Calculated properties

an antiparallel bilayer of ZrSe2 in AbC AcB stacking, at -2% biaxial strain, sites lettered from the bottom, anions in capitals | optB86b-vdW (remark: not checked against measurements; rough, as the gap is nearly or fully closed) | out-of-plane potential difference (top minus bottom, in vacuum): 86.2 mV | frequency of the shearing vibration between rigid layers: 13.4 cm-1 | interlayer breathing mode of rigid layers: 32.2 cm-1 | atom-averaged electrostatic potential of the upper layer minus that of the lower layer: 71.4 mV
dissociation of adsorbed CHNH into HCN* and H* on Si-terminated Mo₅Si₃(110) | harmonic transition-state theory on rev-vdW-DF2 (remark: this method missed its lab check on barriers) | 200 °C forward rate constant, log10(k/s⁻¹): 1.3 | 300 °C forward rate constant, log10(k/s⁻¹): 3.5 | 400 °C forward rate constant, log10(k/s⁻¹): 5.0 | base-10 logarithm of the per-site reverse rate constant in s⁻¹ at 300 °C and unit coverages: 3.0
silanol-terminated SiO₂ (α-cristobalite, (101) face) with 4.9 single ≡Si–OH sites per nm², S atom (in Cl3HMoS; bonded to H and Mo) of the adsorbed product of the step O-MoCl4* + H2S → O-MoCl3(SH)* + HCl (earlier: MoCl5 binds at O-H and loses Cl as HCl), coverage = 0.61/nm2 | HSE06 ΔSCF on r²SCAN+rVV10 geometries (remark: its lab check passed, but had no case like this; the product may have lower forms) | S 2p3/2 core-electron binding energy (CEBE) from the adsorbate-free substrate's vacuum level on a scale anchored to one measured line: 169.11 eV
Ag in Fm-3m, free-standing 0.44 nm thick (110) film, 3 atomic layers, 300 K, current along [1-10] | DFT-r2SCAN (remark: not checked against measurements) | ballistic conductance per unit width for a Fermi level shift of -0.2 eV: 5.38 G₀/nm | ballistic conductance per unit width for a Fermi level shift of -0.1 eV: 5.47 G₀/nm | ballistic conductance per unit width for a Fermi level shift of +0.1 eV: 5.65 G₀/nm | ballistic conductance per unit width for a Fermi level shift of +0.2 eV: 5.71 G₀/nm